Simulation summary

1. HfTi₂Ni₃Sn₃ (No. 44), uniaxial strain ∥ [001]: +0.8%: PBE harmonic average of the effective mass of holes over crystal directions 0.813 m₀, ΔE vs. the undeformed cell 0.615 meV/atom, stress along the uniaxial loading direction (positive for tension) 1.463 GPa
2. BaSrO₂ (No. 166), (0001) in-plane biaxial strain of -4.5%: r2SCAN harmonic average of the effective mass of holes over crystal directions 1.171 m₀, ΔE vs. the undeformed cell 39.54 meV/atom, average in-plane stress (tensile positive) -7.741 GPa
3. WSSe (No. 156), (0001) in-plane biaxial strain of +1.6%: PBE+D3(BJ) harmonic average of the effective mass of holes over crystal directions 0.737 m₀, ΔE vs. the undeformed cell 7.337 meV/atom, average in-plane stress (tensile positive) 4.036 GPa
4. WO3 (Pm-3m): vdW-DF-C09 (remark: doubtful) harmonic average of the effective mass of holes over crystal directions 1.614 m₀
5. beta-Si3N4 (P63/m), -1% biaxial strain in the (10-10) plane: PBE harmonic average of the effective mass of holes over crystal directions 1.017 m₀, ΔE vs. the undeformed cell 3.053 meV/atom, average in-plane stress (tensile positive) -4.609 GPa
6. GaAl₅N₆ (No. 38): r2SCAN harmonic average of the effective mass of holes over crystal directions 0.526 m₀
7. B4 MgO, under an applied pressure of 6 GPa: SCAN harmonic average of the effective mass of holes over crystal directions 0.908 m₀
8. theta-Al₂O₃ (No. 12), +1.6% biaxial (001) strain at constant perpendicular cell length: PBEsol harmonic average of the effective mass of holes over crystal directions 4.575 m₀, ΔE vs. the undeformed cell 6.527 meV/atom, average in-plane stress (tensile positive) 6.840 GPa